A C atom (in C9H22N3, which has no bond to the surface; bonded to H, N and 2 C; one of 2 alike) of reacted N,N'-diisopropyl-N'',N''-dimethylguanidine (turned into C9H22N3 (with H from the slab, with no bond to the surface)) on α-cristobalite SiO2(101) with 4.9 Q³ silanols/nm² (coverage 0.61 per nm²) was studied in r2SCAN ΔSCF on r2SCAN+rVV10 geometries (remark: not checked against measurements; other products may be lower), where its core-level C 1s binding-energy shift (relative to C bonded to H, N and 2 C in gaseous Hguan, a mean over 2 such atoms) equals 1.00 eV, its initial-state part of the C 1s shift (relative to C bonded to H, N and 2 C in gaseous Hguan, a mean over 2 such atoms) equals 1.51 eV and its final-state (screening) part of the C 1s shift (relative to C bonded to H, N and 2 C in gaseous Hguan, a mean over 2 such atoms) equals -0.51 eV.
the reaction SiH3Cl* → SiH2Cl* + H* on Si-terminated MnP-type RhSi(011) (axes b < a < c) precovered with 4.4 PF3 per nm² (1.58 nm² cell) was studied in harmonic transition-state theory on optB88-vdW//rev-vdW-DF2 (remark: the same calculation in rev-vdW-DF2 missed its lab check on clean surfaces' barriers; any barrier to entering the layer is left out), where its log10 of the reaction probability per collision from the gas (300 °C, if the layer doesn't block it) equals -3.2.